beta-carborundum, Cr_Si, 3C, charge 0, S = 1, approximate T_d symmetry / r2SCAN on HSE06 geometries / N↑ − N↓ summed over all C atoms -0.21 electrons / N↑ − N↓ summed over all Cr atoms 2.07 electrons / N↑ − N↓ summed over all Si atoms 0.14 electrons